When Ca in an interstitial position (Ca<sub>i</sub>) in C-type Y<sub>2</sub>O<sub>3</sub> (in the lowest form on its migration path) is calculated with r2SCAN (remark: not checked against measurements), the ΔV<sub>rel</sub> (q = +2, E<sub>F</sub> = E<sub>V</sub>) is 10.5 Å^3 and the relaxation volume for q = +2, E<sub>F</sub> at the CBM is 19.2 Å^3. When the band of the Hf-O stretch of OH bonded to two Hf (the lower in wavenumber of 2 such; one mode per cell) at the reacting site before the step O-HfCl3* + H2O → O-HfCl2(OH)* + HCl (earlier: HfCl4 binds at O-H and loses Cl as HCl) on hydroxylated (-111) face of monoclinic-phase HfO<sub>2</sub> with singly coordinated OH at 2.3 nm⁻² and bridging OH at 2.3 nm⁻² (1.3 nm² cell) is calculated with r2SCAN+rVV10 (remark: such values missed their lab check in r2SCAN+rVV10; less sure, as it couples to atoms that were held), the harm. freq. is 438 cm^-1 and the ν̃_harm with H replaced by ²H is 423 cm^-1.